## CaAu$_4$Cd$_2$ [I4/mmm, No. 139]
DFT-r2SCAN results
Fermi-level density of states g(E$_F$) in the presence of SOC: 0.28 per eV per atom